r2SCAN+rVV10 gives BiCs$_2$F$_6$K (space group I4/m, No. 87) a ρ$_{calc}$ of 4.89 g/cm^3 and a crystal binding energy relative to isolated atoms of 3.93 eV per atom.
r2SCAN+U predicts that MgNiF5 (space group P-1) has a maximum local magnetic moment of 1.73 μB, a saturation magnetization of 0.12 T and a magnetic energy difference ΔE = E$_{other}$ − E$_{FM}$ (lowest-energy other order) of 0.0 meV per magnetic atom.